Simulation summary

| Formula | Case | Theory | Remark | Smallest pseudocubic lattice constant [Å] | Median of the three pseudocubic lattice parameters [Å] | Length of the longest pseudocubic cell edge [Å] |
|---|---|---|---|---|---|---|
| vacancy-compensated ZrO2:Al (space group P42/nmc, 12.5 at.% Al on a cation basis, 3.12% of O sites empty, dopants successively filling neighboring cation planes ⊥ b of the polar phase) | σ = 0, Zr28Al4O62 supercell | r2SCAN | not checked against measurements | 5.039 | 5.084 | 5.159 |
| monoclinic (P21/c) HfO2 with La on 12.5% of the cation sites and Ta on 12.5% of the cation sites | stress-free, one quasi-random Hf24La4Ta4O64 cell | LDA | not checked against measurements | 5.103 | 5.214 | 5.228 |
| P42/nmc tetragonal Hf0.5Zr0.5O2 containing 18.8% cerium on the metal sites | no applied stress, one SQS realization with cell contents Hf13Zr13Ce6O64 | LDA | the tetragonal cell is distorted, and is tetragonal only on average | 5.106 | 5.107 | 5.158 |
| tetragonal (P42/nmc) Hf0.5Zr0.5O2 with Gd on 12.5% of the cation sites and compensating vacancies on 3.12% of the O sites | clamped to the polar phase's (111) plane at 0% biaxial strain, in its own lowest orientation, one quasi-random Hf14Zr14Gd4O62 cell | r2SCAN+rVV10 | not checked against measurements; the tetragonal cell is distorted, and is tetragonal only on average; nearer to cubic than to tetragonal | 5.133 | 5.144 | 5.161 |